Q: What does MACE-MPA-0 (machine-learned potential) give for the (11$\bar{2}$0) surface plane of trigonal AlB$_3$P$_2$As$_2$ (space group P3m1, trigonal) (8.4 Å film)?
A: The surface energy is 0.60 J/m².

Task: estimate the PET-OMAD-S (machine-learned potential) result for SrY3In2 (space group Pmc21).
Answer: volume 29.0 Å³ per atom

Task: estimate the hybrid DFT (HSE06) result for the (11$\bar{2}$0) surface plane of rhombohedral La$_2$CoAlO$_6$ (space group R$\bar{3}$, rhombohedral) (8.0 Å film).
Answer: surface energy 1.41 J/m²

Q: What does DFT (r2SCAN) give for monoclinic MgZr$_3$Ni$_8$ (space group Cm, monoclinic)?
A: The density of states within about 0.4 eV of the Fermi level is 0.738 states/eV per atom.